Simulation summary

F<sub>3</sub>FeLi (space group #198)
functional: GGA-PBEsol
a: 5.985 Å

dihafnium sulfide (Hf<sub>2</sub>S) (space group #194), (10-10) facet, 5.9 Å film
functional: GGA-PBE
average nearest-neighbor distance: 2.537 Å
film thickness (nucleus to nucleus): 4.472 Å
shortest nearest-neighbor distance: 2.505 Å

MgO (space group F-43m), (110) surface, 9.8 Å film
functional: HSE06@PBE
calculated band-gap energy: 4.4 eV
experimental value: bulk MgO (Fm-3m): band gap = 7.77 eV

MgGe2O5 (space group Cmcm)
functional: r²SCAN
enthalpy of formation: -2.1 eV atom⁻¹

CSnTeZn (space group #24), point defect Sb<sub>Sn</sub>, under -1% of biaxial strain in the (001) plane ({001} on the underlying tetragonal axes), 25% Sb
functional: GGA-PBE
a: 5.321 Å
lattice constant b: 5.438 Å
cell parameter along the c axis: 12.30 Å
average distance from the dopant site to its 2 nearest neighbors: 2.225 Å
relative change in volume per atom: 0.941 %

Cd<sub>3</sub>S<sub>2</sub>Se(100) (space group #44), 8.4 Å film
functional: r²SCAN+D3(BJ)
remark: doubtful: it includes the strain energy of another functional's geometry
surface energy σ: 0.5 J/m^2

ordered Ga<sub>0.5</sub>Al<sub>1.5</sub>O<sub>3</sub> (space group #146), point defect V<sub>O</sub><sup>0</sup> (site 1 of 2), 40-atom cell, from the pure elements
functional: GGA-PBE
remark: doubtful: it includes the strain energy of another functional's geometry
formation energy E<sub>f</sub>: 6.4 eV

Nb<sub>5</sub>S<sub>2</sub>SeTe (space group #8)
functional: GGA-PBEsol
enthalpy of formation: -0.8 eV atom⁻¹

AlIn<sub>5</sub>N<sub>6</sub> (space group #156), point defect V<sub>In</sub><sup>0</sup> (site 2 of 5), 36-atom cell
functional: GGA-PBE
calculated ε(lowest unoccupied) − ε(highest occupied): 0.000 eV

ordered GaP<sub>0.5</sub>As<sub>0.5</sub> (space group #6), point defect V<sub>Ga</sub><sup>0</sup> (site 6 of 6), 24-atom cell, from the pure elements
functional: DFT-LDA
remark: doubtful: it includes the strain energy of another functional's geometry
formation energy E<sub>f</sub>: 3.9 eV

ordered GeS<sub>1.75</sub>Se<sub>0.25</sub> (space group #160), point defect V<sub>Ge</sub><sup>0</sup> (next to 6 S), 24-atom cell, from the pure elements
functional: r²SCAN
remark: doubtful: it includes the strain energy of another functional's geometry
formation energy E<sub>f</sub>: 4.8 eV

skippenite (Bi<sub>2</sub>Se<sub>2</sub>Te), two-dimensional (2D) nanosheet, 3 layers
functional: PBE+D3(BJ)
energy of cleavage: 0.4 J/m^2

AgHf<sub>2</sub>(001) (space group #139), 5.9 Å film
functional: GGA-PBEsol
surface energy σ: 2.9 J/m^2

C<sub>2</sub>K<sub>2</sub>Pt(11-20) (space group #164), 10.2 Å film
functional: TPSS
valence band maximum below the vacuum level: 2.1 eV

hafnium metal (Hf) (space group #191)
functional: DFT-LDA
calculated band-gap energy: 0.0 eV
experimental value: Hf (hcp, P63/mmc): band gap = 0 eV (a metal, no gap)

Hf<sub>2</sub>O<sub>8</sub>TiZr (space group #21)
functional: HSE
calculated largest spacing between adjacent energy levels near the Fermi level: 4.634 eV
calculated ε(lowest unoccupied) − ε(highest occupied): 4.634 eV

Sb<sub>2</sub>Se<sub>2</sub>Te (space group #160), point defect Bi<sub>Te</sub>, 1 in 7
functional: r²SCAN+D3(BJ)
calculated largest spacing between adjacent energy levels near the Fermi level: 0.443 eV
calculated ε(lowest unoccupied) − ε(highest occupied): 0.000 eV

AlGaO<sub>3</sub> (space group #161), point defect V<sub>Al</sub><sup>0</sup>, 40-atom cell, from the pure elements
functional: DFT-LDA
remark: doubtful: it includes the strain energy of another functional's geometry
formation energy E<sub>f</sub>: 12.5 eV

calcium boride (CaB<sub>6</sub>) (space group #221), (110) facet, 5.9 Å film
functional: r²SCAN
surface energy σ: 3.0 J/m^2

lonsdaleite germanium(10-10), 3.5 Å film, hydrogen-capped
functional: GGA-PBE
E<sub>vac</sub> − E<sub>CBM</sub>: 3.1 eV

K3AuGe4 (space group Pmmn), neutral Au-on-Ge antisite (site 2 of 2), 32-atom cell
functional: GGA-PBEsol
calculated ε(lowest unoccupied) − ε(highest occupied): 0.000 eV

MgO<sub>8</sub>W<sub>2</sub>Zn (space group #3), vanadium incorporated on the W sublattice (site 2 of 2), 1 in 4
functional: GGA-PBE
net spin magnetic moment per cell: 1 Bohr magnetons
highest spin magnetic moment among all atomic sites: 0.209 Bohr magnetons

K<sub>4</sub>P<sub>2</sub>Zn (space group #166), point defect V<sub>P</sub><sup>0</sup>, under +1% of biaxial strain in the (0001) plane, 28-atom cell
functional: PBE0
calculated ε(lowest unoccupied) − ε(highest occupied): 1.057 eV
highest spin magnetic moment among all atomic sites: 0.063 Bohr magnetons

tungsten silicide (WSi<sub>2</sub>), (110) thin film, about 11 Å thick, with Mo for the outermost W
functional: GGA-PBE
mean density of states in a window of roughly ±0.2 eV centred on E<sub>F</sub>: 0.428 states/eV per atom